Computed values

When the ISF lying in the (111) plane of cubic aluminium nitride (AlN) (space group F-43m) (periodic images 50 Å apart) is calculated with r2SCAN (remark: not checked against measurements), the calculated bandgap narrowing is 0.169 eV, the valence-band offset relative to the perfect crystal (positive when the edge is higher) is 0.143 eV and the E_CBM − E_CBM(perfect crystal) is -0.026 eV.

We ran r2SCAN on the antiphase domain boundary on (110) in cubic indium monophosphide (InP) (space group F-43m) (one fault every 29 Å, translated parallel to the plane from the ideal position, stretched 2% along both in-plane axes) (remark: not checked against measurements; a shift away from the gap comes only from the repetition) and found that its calculated bandgap narrowing is 0.305 eV, its valence-band offset relative to the perfect crystal (positive when the edge is higher) is 0.325 eV and its E_CBM − E_CBM(perfect crystal) is 0.020 eV.

We ran r2SCAN on the inclusion of four hexagonally stacked layers on (111) in InAs (space group F-43m) (both faces together, repeated every 56 Å) (remark: not checked against measurements; a shift away from the gap comes only from the repetition) and found that its calculated bandgap narrowing is -0.001 eV, its valence-band offset relative to the perfect crystal (positive when the edge is higher) is 0.019 eV and its E_CBM − E_CBM(perfect crystal) is 0.020 eV.

We ran HSE06 on r2SCAN geometries on the antiphase domain boundary on (110) in cubic carborundum (SiC) (space group F-43m) (periodic faults 30 Å apart, after lateral sliding from ideal registry, at +3% strain along the plane normal, accounting for work done against the constant tensile load) (remark: not checked against measurements; a shift away from the gap comes only from the repetition; not converged with the faults' spacing) and found that its calculated bandgap narrowing is 0.615 eV, its valence-band offset relative to the perfect crystal (positive when the edge is higher) is 0.654 eV and its E_CBM − E_CBM(perfect crystal) is 0.039 eV.

We ran HSE06 on r2SCAN geometries on the four-layer hexagonal inclusion on (111) in cubic aluminium arsenide (AlAs) (space group F-43m) (two interfaces together, periodic repeat of 53 Å) (remark: not checked against measurements; a shift away from the gap comes only from the repetition) and found that its calculated bandgap narrowing is 0.019 eV, its valence-band offset relative to the perfect crystal (positive when the edge is higher) is 0.058 eV and its E_CBM − E_CBM(perfect crystal) is 0.039 eV.

When the intrinsic I2 fault on the (0001) plane in hexagonal zinc monosulfide (ZnS) (space group P63mc) (periodic images 50 Å apart) is calculated with r2SCAN (remark: not checked against measurements; a shift away from the gap comes only from the repetition), the calculated bandgap narrowing is 0.012 eV, the valence-band offset relative to the perfect crystal (positive when the edge is higher) is -0.001 eV and the E_CBM − E_CBM(perfect crystal) is -0.013 eV.